According to r²SCAN+rVV10 with HSE06 band edges, Te-site Br in Ga2Te5 (space group I4/m, No. 87) (Wyck. 8h, x/a = 0.19, y/b = 0.33, z/c = 0) (remark: further charges may be stable) has a N_unpaired (q = +1) of 0.00 and a N_unpaired (q = 0) of 1.
At the DD-RSH-CAM level, a Cl-site vacancy in C17H17ClN2O3 (space group P-1, No. 2) (remark: further charges may be stable) shows a (0/-) thermodynamic transition level above the valence band edge of 3.50 eV and a (0/-) thermodynamic transition level below the conduction band edge of 1.76 eV.
At the HSE06 level, S on N's site next to Si on B's site in BN (space group F-43m) shows a M_tot (q = +2) of 0 μ_B, a M_tot (q = +1) of 1 μ_B and a M_tot (q = 0) of 0 μ_B.
According to r²SCAN+rVV10, a (20-1) slab of FInS4Sb2 (space group C2/m, No. 12) (F-terminated, with In beneath, from the bulk band edges) has an E_vac − E_VBM of 6.30 eV.
At the HSE06 level, a defect pair of O-site N and Sn-site Na in tetragonal OSn shows an E_bind (> 0 is attractive) for N_O′ + Na_Sn′ ⇌ (N_O–Na_Sn)′′ of -0.77 eV.
According to r²SCAN+rVV10 with HSE06 band edges, Sn-site Sb in B2F2O3Sn (space group P31m, No. 157) (in the growth limit that most favours this defect) (remark: further charges may be stable) has a ΔH_f (E_F = E_VBM + E_g/2) of 1.09 eV.
According to r²SCAN, a (10-11) slab of hexagonal B2Re (B-terminated, with Re beneath and, on the other side, B-terminated, with B beneath) has an average surface energy of 3.93 J/m^2 and an average isotropic surface stress (positive = tensile) of 0.8 N/m.
At the r²SCAN+rVV10 level, a random alloy of Bi1.917Eu0.083Te3 (space group R-3m) shows a cell volume per atom of 35.0 Å3/atom.
At the r²SCAN with HSE06 band edges level, P-site S in P3Ru (space group P-1, No. 2) (Wyckoff position 2i (0.18, 0.05, 0.94), at the chemical potential limit that most favours the defect) (remark: further charges may be stable) shows a defect formation energy at the valence band maximum (q = +1) of -0.62 eV and a defect formation energy at the valence band maximum (q = 0) of 1.29 eV.
According to r²SCAN+U, a configurationally random alloy of Fe0.75Al0.25BO3 (space group R-3c, No. 167) has a ΔE_mix of 6.8 meV per atom, an alloy interaction parameter of 0.182 eV per shared site, a net spin magnetic moment per atom of 0.00 Bohr magnetons per atom, a crystal density of 4.08 g cm⁻³ and a deviation from Vegard's law, (V − V_Vegard)/V_Vegard of 0.1 %.
According to r²SCAN+rVV10, a (10-11) slab of BiSbSc2 (space group P63/mmc, No. 194) (terminated by a half-occupied layer of Sb, with Bi beneath) has an outward displacement of the outermost Sb atoms relative to the slab centre of 0.06 angstrom.
According to r²SCAN, the (011) surface of CaSn2O4 (space group Imma) (ending in half a plane of Ca over Sn) has a computed surface band gap of 1.84 eV.